Relaxed structures from a DFT study of Sb on Rh's site at the 1/2⟨110⟩ edge dislocation in Rh (Fm-3m)

They can include metastable forms and reference structures, such as a clean host or a free molecule. Learned potentials proposed many of the starting structures, and made any amorphous part.

The defect in the dipole's cell (Rh743Sb), relaxed in PBEsol with the first 500 atoms held:
744
Lattice="41.6992 0 0 0.0692 26.1953 2.3156 0 0 9.2623" pbc="T T T"
Rh 36.153 1.019 0.745
Rh 38.925 1.153 0.724
Rh 0.006 1.285 0.7
Rh 11.214 1.309 0.691
Rh 2.791 1.379 0.671
Rh 5.601 1.407 0.656
Rh 8.422 1.389 0.664
Rh 22.491 7.32 0.716
Rh 25.157 7.276 0.715
Rh 27.825 7.275 0.715
Rh 30.493 7.317 0.715
Rh 19.832 7.403 0.717
Rh 33.156 7.396 0.716
Rh 17.188 7.516 0.725
Rh 35.806 7.503 0.72
Rh 38.43 7.634 0.739
Rh 33.389 0.894 0.767
Rh 14.578 7.658 0.751
Rh 12.017 7.824 0.811
Rh 41.007 7.792 0.788
Rh 1.848 7.905 0.868
Rh 4.384 7.889 0.949
Rh 9.481 7.899 0.9
Rh 6.939 7.875 0.963
Rh 7.033 3.547 1.344
Rh 12.718 3.399 1.441
Rh 1.308 3.503 1.411
Rh 9.903 3.521 1.391
Rh 4.162 3.551 1.354
Rh 29.216 2.93 1.529
Rh 31.953 3.004 1.519
Rh 34.696 3.109 1.502
Rh 37.447 3.234 1.481
Rh 15.493 3.253 1.474
Rh 40.213 3.371 1.452
Rh 21.224 9.548 1.485
Rh 23.859 9.484 1.477
Rh 26.498 9.463 1.474
Rh 29.138 9.481 1.477
Rh 31.776 9.541 1.483
Rh 18.597 9.649 1.496
Rh 34.407 9.638 1.492
Rh 15.987 9.783 1.515
Rh 37.022 9.764 1.509
Rh 13.395 9.936 1.548
Rh 39.62 9.91 1.537
Rh 34.248 16.243 1.51
Rh 36.844 16.389 1.54
Rh 0.509 10.043 1.577
Rh 3.093 10.103 1.615
Rh 5.663 10.103 1.632
Rh 8.229 10.099 1.623
Rh 10.809 10.058 1.59
Rh 39.457 16.518 1.558
Rh 0.388 16.619 1.567
Rh 10.941 16.633 1.568
Rh 3.026 16.684 1.574
Rh 5.665 16.708 1.577
Rh 8.304 16.691 1.575
Rh 5.607 5.671 1.94
Rh 2.731 5.662 2.002
Rh 8.459 5.662 1.965
Rh 11.401 5.601 2.108
Rh 16.992 5.339 2.244
Rh 35.967 5.327 2.25
Rh 14.24 5.472 2.208
Rh 38.702 5.452 2.223
Rh 41.498 5.583 2.156
Rh 30.432 11.698 2.241
Rh 7.062 25.436 2.25
Rh 22.426 5.138 2.272
Rh 25.132 5.09 2.277
Rh 27.836 5.09 2.277
Rh 30.541 5.136 2.273
Rh 19.714 5.225 2.262
Rh 33.25 5.219 2.264
Rh 33.052 11.78 2.257
Rh 35.662 11.901 2.276
Rh 38.263 12.043 2.299
Rh 14.754 12.065 2.305
Rh 12.157 12.201 2.336
Rh 40.862 12.181 2.328
Rh 32.866 18.359 2.256
Rh 35.438 18.519 2.309
Rh 38.056 18.652 2.33
Rh 1.667 18.846 2.336
Rh 40.704 18.763 2.335
Rh 4.334 18.893 2.336
Rh 7.002 18.897 2.336
Rh 9.669 18.858 2.336
Rh 34.92 25 2.33
Rh 37.693 25.135 2.309
Rh 40.458 25.262 2.287
Rh 1.52 25.368 2.266
Rh 4.286 25.429 2.251
Rh 9.834 25.385 2.261
Rh 1.765 12.274 2.36
Rh 4.365 12.309 2.383
Rh 6.959 12.308 2.386
Rh 9.555 12.281 2.368
Rh 32.139 24.871 2.355
Rh 37.538 1.086 3.05
Rh 12.607 1.247 3.021
Rh 40.314 1.221 3.028
Rh 1.398 1.339 3
Rh 4.191 1.401 2.976
Rh 7.014 1.404 2.972
Rh 9.82 1.358 2.991
Rh 23.824 7.293 3.031
Rh 26.491 7.27 3.03
Rh 29.16 7.291 3.031
Rh 21.16 7.357 3.032
Rh 31.826 7.352 3.031
Rh 34.484 7.447 3.033
Rh 18.507 7.456 3.035
Rh 15.878 7.583 3.05
Rh 37.122 7.566 3.042
Rh 31.704 13.924 3.019
Rh 34.305 14.039 3.05
Rh 32.009 0.839 3.093
Rh 34.77 0.955 3.071
Rh 13.291 7.742 3.093
Rh 39.725 7.71 3.074
Rh 0.58 7.864 3.14
Rh 36.904 14.182 3.078
Rh 39.507 14.319 3.099
Rh 0.423 14.427 3.116
Rh 10.9 14.44 3.12
Rh 3.044 14.491 3.131
Rh 5.663 14.512 3.139
Rh 8.281 14.496 3.134
Rh 36.52 20.767 3.131
Rh 39.245 20.887 3.111
Rh 0.26 20.987 3.099
Rh 11.084 21.003 3.098
Rh 2.967 21.057 3.092
Rh 5.671 21.086 3.089
Rh 8.376 21.067 3.091
Rh 3.115 7.908 3.229
Rh 10.748 7.88 3.169
Rh 33.753 20.635 3.176
Rh 5.66 7.875 3.282
Rh 8.213 7.888 3.255
Rh 2.727 3.541 3.696
Rh 5.598 3.55 3.658
Rh 8.47 3.543 3.677
Rh 11.318 3.47 3.736
Rh 30.584 2.962 3.841
Rh 33.324 3.054 3.827
Rh 36.07 3.17 3.808
Rh 14.108 3.325 3.774
Rh 38.828 3.302 3.783
Rh 41.604 3.441 3.75
Rh 22.541 9.511 3.796
Rh 25.179 9.468 3.791
Rh 27.818 9.467 3.79
Rh 30.457 9.506 3.795
Rh 19.909 9.594 3.805
Rh 33.093 9.586 3.803
Rh 17.29 9.713 3.82
Rh 35.717 9.698 3.815
Rh 38.323 9.835 3.837
Rh 14.689 9.859 3.846
Rh 32.954 16.171 3.806
Rh 35.545 16.317 3.842
Rh 1.567 23.199 3.843
Rh 9.782 23.215 3.841
Rh 4.304 23.256 3.836
Rh 7.043 23.263 3.835
Rh 12.102 10.006 3.884
Rh 40.914 9.983 3.872
Rh 1.802 10.084 3.913
Rh 4.38 10.106 3.942
Rh 6.945 10.101 3.946
Rh 9.517 10.087 3.924
Rh 38.149 16.457 3.866
Rh 40.77 16.573 3.879
Rh 1.706 16.656 3.886
Rh 4.346 16.701 3.892
Rh 6.985 16.704 3.892
Rh 9.623 16.667 3.887
Rh 35.018 22.852 3.903
Rh 37.778 22.985 3.877
Rh 40.526 23.104 3.858
Rh 9.921 5.642 4.338
Rh 4.181 5.672 4.271
Rh 7.027 5.668 4.258
Rh 1.252 5.631 4.398
Rh 15.623 5.404 4.545
Rh 12.839 5.542 4.488
Rh 40.089 5.519 4.515
Rh 23.779 5.109 4.591
Rh 26.484 5.084 4.593
Rh 29.188 5.107 4.591
Rh 21.071 5.178 4.583
Rh 31.895 5.173 4.585
Rh 18.355 5.279 4.57
Rh 34.607 5.27 4.573
Rh 37.33 5.388 4.554
Rh 29.122 11.675 4.55
Rh 31.743 11.733 4.564
Rh 34.359 11.836 4.581
Rh 36.964 11.971 4.602
Rh 13.456 12.138 4.636
Rh 39.562 12.115 4.629
Rh 34.145 18.441 4.602
Rh 36.742 18.589 4.638
Rh 39.378 18.711 4.65
Rh 36.308 25.068 4.635
Rh 39.076 25.2 4.614
Rh 0.14 25.319 4.592
Rh 11.216 25.34 4.587
Rh 2.901 25.405 4.573
Rh 5.673 25.44 4.565
Rh 8.449 25.417 4.569
Rh 0.464 12.235 4.659
Rh 10.856 12.248 4.668
Rh 3.066 12.298 4.689
Rh 5.662 12.311 4.703
Rh 8.256 12.3 4.695
Rh 0.334 18.808 4.651
Rh 11.001 18.823 4.651
Rh 3 18.874 4.652
Rh 5.669 18.9 4.652
Rh 8.336 18.883 4.652
Rh 33.53 24.933 4.658
Rh 0.006 1.285 5.331
Rh 11.214 1.309 5.322
Rh 2.791 1.379 5.302
Rh 5.601 1.407 5.287
Rh 8.422 1.389 5.295
Rh 22.491 7.32 5.347
Rh 25.157 7.276 5.346
Rh 27.825 7.275 5.346
Rh 30.493 7.317 5.347
Rh 19.832 7.403 5.348
Rh 33.156 7.396 5.347
Rh 33.389 0.894 5.398
Rh 36.153 1.019 5.376
Rh 38.925 1.153 5.355
Rh 17.188 7.516 5.356
Rh 35.806 7.503 5.351
Rh 38.43 7.634 5.37
Rh 14.578 7.658 5.382
Rh 12.017 7.824 5.443
Rh 41.007 7.792 5.419
Rh 33.005 13.975 5.351
Rh 35.604 14.11 5.38
Rh 38.204 14.253 5.405
Rh 12.208 14.394 5.427
Rh 40.813 14.378 5.423
Rh 1.733 14.465 5.44
Rh 9.59 14.474 5.443
Rh 37.885 20.829 5.435
Rh 40.603 20.94 5.42
Rh 1.614 21.026 5.41
Rh 9.729 21.04 5.409
Rh 4.32 21.077 5.406
Rh 7.023 21.083 5.405
Rh 1.848 7.905 5.5
Rh 9.481 7.899 5.531
Rh 4.354 14.506 5.452
Rh 6.972 14.509 5.454
Rh 35.145 20.702 5.464
Rh 4.384 7.889 5.58
Rh 6.939 7.875 5.594
Rh 1.308 3.503 6.042
Rh 7.033 3.547 5.975
Rh 9.903 3.521 6.022
Rh 4.162 3.551 5.985
Rh 34.696 3.109 6.133
Rh 37.447 3.234 6.112
Rh 15.493 3.252 6.105
Rh 12.718 3.399 6.072
Rh 40.213 3.371 6.083
Rh 21.224 9.548 6.116
Rh 23.859 9.484 6.108
Rh 26.498 9.463 6.105
Rh 29.138 9.481 6.108
Rh 31.776 9.541 6.114
Rh 18.597 9.649 6.127
Rh 34.407 9.638 6.123
Rh 15.987 9.783 6.147
Rh 37.022 9.764 6.14
Rh 34.248 16.243 6.141
Rh 5.673 23.266 6.15
Rh 29.216 2.93 6.161
Rh 31.953 3.004 6.15
Rh 13.395 9.936 6.179
Rh 39.62 9.91 6.169
Rh 0.509 10.043 6.208
Rh 3.093 10.103 6.246
Rh 10.809 10.058 6.221
Rh 36.844 16.389 6.171
Rh 39.457 16.518 6.189
Rh 0.388 16.619 6.198
Rh 10.941 16.633 6.199
Rh 3.026 16.684 6.205
Rh 5.665 16.708 6.208
Rh 8.304 16.691 6.206
Rh 33.633 22.782 6.235
Rh 36.4 22.92 6.205
Rh 39.153 23.047 6.183
Rh 0.198 23.155 6.166
Rh 2.935 23.233 6.154
Rh 8.413 23.245 6.153
Rh 11.152 23.174 6.163
Rh 5.663 10.103 6.263
Rh 8.229 10.099 6.254
Rh 2.731 5.662 6.633
Rh 5.607 5.671 6.571
Rh 8.459 5.662 6.597
Rh 11.401 5.601 6.739
Rh 14.24 5.472 6.839
Rh 41.498 5.583 6.787
Rh 22.426 5.138 6.903
Rh 25.132 5.09 6.908
Rh 27.836 5.09 6.908
Rh 30.541 5.136 6.904
Rh 19.714 5.225 6.893
Rh 33.25 5.219 6.895
Rh 16.992 5.339 6.875
Rh 35.967 5.327 6.881
Rh 38.702 5.452 6.854
Rh 30.432 11.698 6.872
Rh 33.052 11.78 6.888
Rh 35.662 11.901 6.907
Rh 38.263 12.043 6.93
Rh 14.754 12.065 6.936
Rh 32.866 18.359 6.887
Rh 35.438 18.519 6.94
Rh 37.693 25.135 6.94
Rh 40.458 25.262 6.919
Rh 1.52 25.368 6.897
Rh 4.286 25.429 6.883
Rh 7.062 25.436 6.881
Rh 9.834 25.385 6.892
Rh 12.157 12.201 6.967
Rh 40.862 12.181 6.959
Rh 1.765 12.274 6.991
Rh 4.365 12.309 7.014
Rh 6.959 12.308 7.017
Rh 9.555 12.281 6.999
Rh 38.056 18.652 6.961
Rh 1.667 18.846 6.967
Rh 40.704 18.763 6.967
Rh 4.334 18.893 6.967
Rh 7.002 18.897 6.967
Rh 9.669 18.858 6.967
Rh 32.139 24.871 6.986
Rh 34.92 25 6.961
Rh 1.398 1.339 7.631
Rh 4.191 1.401 7.607
Rh 7.014 1.404 7.603
Rh 9.82 1.358 7.622
Rh 31.704 13.924 7.65
Rh 32.009 0.839 7.724
Rh 34.77 0.955 7.702
Rh 37.538 1.086 7.681
Rh 12.607 1.247 7.652
Rh 40.314 1.221 7.659
Rh 23.824 7.293 7.662
Rh 26.491 7.27 7.661
Rh 29.16 7.291 7.662
Rh 21.16 7.357 7.663
Rh 31.826 7.352 7.662
Rh 34.484 7.447 7.663
Rh 18.507 7.456 7.666
Rh 15.878 7.583 7.681
Rh 37.122 7.566 7.673
Rh 13.291 7.742 7.723
Rh 39.725 7.71 7.705
Rh 34.305 14.039 7.682
Rh 36.904 14.182 7.709
Rh 39.507 14.319 7.73
Rh 0.423 14.427 7.747
Rh 39.245 20.887 7.742
Rh 0.26 20.987 7.73
Rh 11.084 21.003 7.729
Rh 2.967 21.057 7.723
Rh 5.671 21.086 7.721
Rh 8.376 21.067 7.722
Rh 0.58 7.864 7.771
Rh 10.748 7.88 7.8
Rh 10.9 14.44 7.751
Rh 3.044 14.491 7.762
Rh 5.663 14.512 7.77
Rh 8.281 14.496 7.765
Rh 33.753 20.635 7.808
Rh 36.52 20.767 7.763
Rh 3.115 7.909 7.86
Rh 5.66 7.875 7.913
Rh 8.213 7.888 7.885
Rh 2.727 3.541 8.327
Rh 5.598 3.55 8.288
Rh 8.47 3.543 8.308
Rh 36.07 3.17 8.439
Rh 14.108 3.325 8.405
Rh 38.828 3.302 8.414
Rh 41.604 3.441 8.381
Rh 11.318 3.469 8.366
Rh 22.541 9.511 8.427
Rh 25.179 9.468 8.421
Rh 27.818 9.467 8.421
Rh 30.457 9.506 8.426
Rh 19.909 9.594 8.436
Rh 33.093 9.586 8.434
Rh 35.717 9.698 8.446
Rh 32.954 16.171 8.437
Rh 30.584 2.962 8.472
Rh 33.324 3.054 8.457
Rh 17.29 9.713 8.451
Rh 38.323 9.835 8.468
Rh 14.689 9.859 8.477
Rh 12.102 10.006 8.515
Rh 40.914 9.983 8.503
Rh 1.802 10.084 8.544
Rh 35.545 16.317 8.473
Rh 38.149 16.457 8.497
Rh 40.77 16.573 8.51
Rh 1.706 16.656 8.517
Rh 4.346 16.701 8.523
Rh 6.985 16.704 8.523
Rh 9.623 16.667 8.518
Rh 35.018 22.852 8.534
Rh 37.778 22.985 8.508
Rh 40.526 23.104 8.489
Rh 1.567 23.199 8.474
Rh 9.782 23.215 8.472
Rh 4.304 23.256 8.467
Rh 7.043 23.263 8.466
Rh 4.38 10.106 8.573
Rh 6.945 10.101 8.577
Rh 9.517 10.087 8.555
Rh 4.181 5.672 8.902
Rh 7.027 5.668 8.889
Rh 1.251 5.631 9.029
Rh 9.921 5.642 8.969
Rh 12.839 5.542 9.119
Rh 40.089 5.519 9.145
Rh 23.779 5.109 9.221
Rh 26.484 5.084 9.224
Rh 29.188 5.107 9.222
Rh 21.071 5.178 9.214
Rh 31.895 5.173 9.216
Rh 18.355 5.279 9.201
Rh 34.607 5.27 9.204
Rh 15.623 5.404 9.176
Rh 37.33 5.388 9.185
Rh 29.122 11.675 9.181
Rh 31.743 11.733 9.195
Rh 34.359 11.836 9.212
Rh 36.964 11.971 9.233
Rh 34.145 18.441 9.233
Rh 39.076 25.2 9.245
Rh 0.14 25.319 9.223
Rh 11.216 25.34 9.218
Rh 2.901 25.405 9.204
Rh 5.673 25.44 9.196
Rh 8.449 25.417 9.2
Rh 13.456 12.138 9.266
Rh 39.562 12.115 9.259
Rh 0.464 12.235 9.29
Rh 10.856 12.248 9.299
Rh 3.066 12.298 9.32
Rh 5.662 12.311 9.334
Rh 8.256 12.3 9.326
Rh 36.742 18.589 9.269
Rh 39.378 18.711 9.28
Rh 0.334 18.808 9.282
Rh 11.001 18.823 9.282
Rh 3 18.874 9.282
Rh 5.669 18.9 9.283
Rh 8.336 18.883 9.282
Rh 33.53 24.933 9.288
Rh 36.308 25.068 9.266
Rh 33.005 13.975 9.982
Rh 35.604 14.11 10.011
Rh 38.204 14.253 10.035
Rh 1.614 21.026 10.041
Rh 9.729 21.04 10.04
Rh 4.32 21.078 10.036
Rh 7.023 21.083 10.036
Rh 12.208 14.394 10.057
Rh 40.813 14.378 10.054
Rh 1.733 14.465 10.071
Rh 4.354 14.506 10.083
Rh 6.972 14.509 10.085
Rh 9.59 14.474 10.074
Rh 35.145 20.702 10.095
Rh 37.885 20.829 10.066
Rh 40.603 20.94 10.051
Rh 36.4 22.92 10.836
Rh 39.153 23.047 10.813
Rh 0.198 23.155 10.796
Rh 2.935 23.233 10.785
Rh 8.413 23.245 10.784
Rh 11.152 23.174 10.794
Rh 5.673 23.266 10.781
Rh 33.633 22.782 10.866
Rh 16.778 1.037 0.739
Rh 13.998 1.178 0.718
Rh 25.087 0.739 0.796
Rh 27.867 0.743 0.8
Rh 22.316 0.79 0.782
Rh 30.633 0.796 0.788
Rh 19.549 0.904 0.76
Rh 23.943 16.06 1.437
Rh 26.511 16.064 1.422
Rh 29.08 16.062 1.435
Rh 23.739 2.93 1.528
Rh 26.479 2.906 1.531
Rh 21 3.007 1.516
Rh 18.252 3.121 1.498
Rh 21.358 16.114 1.473
Rh 31.662 16.115 1.47
Rh 18.77 16.246 1.508
Rh 16.177 16.404 1.54
Rh 13.567 16.534 1.557
Rh 25.242 18.283 2.095
Rh 27.796 18.277 2.105
Rh 22.576 11.702 2.242
Rh 25.195 11.661 2.23
Rh 27.813 11.66 2.23
Rh 22.695 18.284 2.161
Rh 30.33 18.259 2.176
Rh 19.958 11.787 2.259
Rh 17.35 11.914 2.279
Rh 20.147 18.347 2.256
Rh 17.584 18.534 2.307
Rh 14.969 18.667 2.328
Rh 12.327 18.779 2.334
Rh 20.932 24.876 2.349
Rh 18.14 25.016 2.325
Rh 15.363 25.157 2.304
Rh 12.596 25.286 2.282
Rh 23.728 24.782 2.38
Rh 26.557 24.773 2.396
Rh 29.363 24.791 2.384
Rh 15.389 1.108 3.045
Rh 21.311 13.93 3.02
Rh 23.913 13.868 2.992
Rh 26.508 13.855 2.981
Rh 29.103 13.866 2.992
Rh 26.478 0.735 3.117
Rh 20.935 0.842 3.087
Rh 23.698 0.758 3.107
Rh 29.253 0.764 3.113
Rh 18.166 0.966 3.065
Rh 18.71 14.044 3.052
Rh 16.115 14.2 3.08
Rh 13.513 14.337 3.101
Rh 19.204 20.633 3.149
Rh 16.488 20.784 3.126
Rh 13.79 20.906 3.107
Rh 30.877 20.531 3.303
Sb 22.21 20.572 3.339
Rh 25.217 20.496 3.426
Rh 27.997 20.499 3.415
Rh 25.226 16.062 3.738
Rh 27.793 16.059 3.74
Rh 25.109 2.912 3.846
Rh 27.847 2.911 3.846
Rh 22.37 2.962 3.839
Rh 19.627 3.06 3.823
Rh 16.876 3.183 3.802
Rh 22.652 16.086 3.766
Rh 30.369 16.077 3.767
Rh 20.064 16.163 3.807
Rh 17.477 16.331 3.842
Rh 14.875 16.473 3.865
Rh 12.255 16.588 3.878
Rh 20.785 22.741 3.938
Rh 32.243 22.715 3.937
Rh 18.019 22.868 3.897
Rh 15.264 23.008 3.874
Rh 12.52 23.125 3.855
Rh 26.578 22.634 4.025
Rh 29.424 22.635 3.995
Rh 23.736 22.655 4.011
Rh 23.98 18.266 4.447
Rh 26.522 18.286 4.408
Rh 26.504 11.656 4.544
Rh 21.419 18.266 4.548
Rh 29.065 18.258 4.451
Rh 31.597 18.293 4.534
Rh 21.266 11.738 4.566
Rh 23.885 11.676 4.551
Rh 18.652 11.845 4.584
Rh 16.051 11.988 4.607
Rh 18.878 18.45 4.602
Rh 16.283 18.604 4.636
Rh 13.652 18.727 4.647
Rh 16.746 25.089 4.631
Rh 13.978 25.225 4.609
Rh 22.331 24.819 4.679
Rh 25.165 24.789 4.716
Rh 27.969 24.778 4.71
Rh 30.754 24.825 4.687
Rh 19.521 24.955 4.656
Rh 13.998 1.178 5.349
Rh 22.613 13.891 5.319
Rh 25.211 13.859 5.299
Rh 27.804 13.858 5.299
Rh 30.403 13.888 5.32
Rh 25.087 0.739 5.43
Rh 27.867 0.742 5.433
Rh 22.316 0.788 5.416
Rh 30.633 0.795 5.42
Rh 19.551 0.9 5.392
Rh 16.778 1.036 5.372
Rh 20.01 13.977 5.353
Rh 17.414 14.124 5.382
Rh 14.816 14.271 5.407
Rh 15.144 20.848 5.432
Rh 12.435 20.958 5.418
Rh 32.343 20.574 5.539
Rh 17.88 20.717 5.458
Rh 20.687 20.571 5.567
Rh 23.728 20.497 5.745
Rh 26.561 20.497 5.749
Rh 29.42 20.504 5.691
Rh 21 3.008 6.146
Rh 18.253 3.119 6.128
Rh 21.36 16.105 6.11
Rh 23.94 16.069 6.066
Rh 26.509 16.061 6.053
Rh 29.079 16.062 6.066
Rh 31.661 16.115 6.101
Rh 18.774 16.25 6.142
Rh 23.739 2.931 6.158
Rh 26.478 2.905 6.162
Rh 16.179 16.405 6.171
Rh 13.568 16.535 6.189
Rh 19.412 22.793 6.227
Rh 16.645 22.939 6.2
Rh 13.892 23.069 6.179
Rh 22.243 22.646 6.278
Rh 25.139 22.629 6.337
Rh 27.994 22.624 6.331
Rh 30.842 22.658 6.278
Rh 25.238 18.291 6.731
Rh 27.792 18.277 6.735
Rh 22.695 18.264 6.808
Rh 30.329 18.26 6.807
Rh 22.576 11.702 6.874
Rh 25.194 11.662 6.861
Rh 27.812 11.661 6.862
Rh 19.958 11.786 6.891
Rh 17.351 11.914 6.91
Rh 20.158 18.361 6.885
Rh 17.588 18.532 6.938
Rh 15.363 25.157 6.935
Rh 12.596 25.286 6.913
Rh 14.972 18.668 6.959
Rh 12.328 18.779 6.965
Rh 23.731 24.781 7.005
Rh 26.558 24.771 7.031
Rh 29.363 24.79 7.016
Rh 20.932 24.87 6.973
Rh 18.139 25.016 6.959
Rh 23.913 13.872 7.622
Rh 26.507 13.857 7.612
Rh 29.102 13.867 7.623
Rh 26.478 0.734 7.747
Rh 20.932 0.843 7.718
Rh 23.7 0.758 7.739
Rh 29.251 0.763 7.743
Rh 18.167 0.966 7.697
Rh 15.39 1.107 7.676
Rh 21.311 13.93 7.651
Rh 18.711 14.049 7.683
Rh 16.115 14.199 7.71
Rh 13.513 14.338 7.732
Rh 13.791 20.906 7.739
Rh 19.24 20.642 7.787
Rh 16.502 20.785 7.756
Rh 30.884 20.531 7.932
Rh 22.227 20.53 7.98
Rh 27.984 20.497 8.046
Rh 25.17 20.503 8.06
Rh 16.875 3.184 8.433
Rh 22.655 16.081 8.403
Rh 25.228 16.067 8.372
Rh 27.793 16.06 8.371
Rh 30.369 16.078 8.397
Rh 20.066 16.176 8.441
Rh 25.108 2.911 8.477
Rh 27.848 2.913 8.477
Rh 22.37 2.964 8.47
Rh 19.628 3.06 8.454
Rh 17.477 16.331 8.473
Rh 14.876 16.474 8.497
Rh 12.256 16.588 8.51
Rh 20.81 22.704 8.549
Rh 18.025 22.871 8.531
Rh 15.266 23.007 8.504
Rh 12.52 23.125 8.485
Rh 23.69 22.623 8.626
Rh 29.422 22.63 8.623
Rh 32.243 22.715 8.569
Rh 26.57 22.631 8.656
Rh 26.518 18.288 9.037
Rh 23.964 18.277 9.075
Rh 29.063 18.259 9.081
Rh 21.266 11.738 9.197
Rh 23.886 11.676 9.182
Rh 26.502 11.658 9.176
Rh 18.652 11.847 9.215
Rh 16.051 11.988 9.238
Rh 21.426 18.29 9.155
Rh 31.596 18.294 9.165
Rh 18.88 18.453 9.235
Rh 13.979 25.224 9.24
Rh 16.285 18.604 9.267
Rh 13.652 18.727 9.278
Rh 22.328 24.826 9.298
Rh 25.136 24.77 9.337
Rh 27.965 24.774 9.34
Rh 30.753 24.824 9.317
Rh 19.54 24.939 9.28
Rh 16.749 25.088 9.262
Rh 25.209 13.863 9.931
Rh 27.803 13.859 9.931
Rh 22.611 13.891 9.951
Rh 30.403 13.888 9.951
Rh 20.01 13.978 9.983
Rh 17.413 14.125 10.013
Rh 14.816 14.27 10.037
Rh 12.433 20.958 10.048
Rh 20.626 20.558 10.128
Rh 17.873 20.718 10.081
Rh 15.144 20.848 10.06
Rh 32.341 20.574 10.171
Rh 23.748 20.516 10.335
Rh 29.421 20.504 10.318
Rh 26.572 20.498 10.37
Rh 16.643 22.939 10.832
Rh 13.891 23.069 10.81
Rh 22.224 22.671 10.866
Rh 30.84 22.659 10.909
Rh 19.42 22.791 10.86
Rh 25.146 22.633 10.966
Rh 27.998 22.625 10.964
